Task: estimate the DD-PBE0 on HSE06 geometries result for a calcium–calcium defect pair (Ca(Al)–Ca(Al)) in 2H-AlN (charge 0, spin 1, about C1 symmetry, nucleus: Al with 4 N at 1.85 to 1.95 Å, 4.93 Å from the atom with the most spin) (remark: the isotropic part lacks core polarization).
Answer: isotropic component of the aluminum-27 hyperfine interaction -10.1 MHz and ²⁷Al dipolar hyperfine coupling b (A_∥ = a_iso + 2b) 0.46 MHz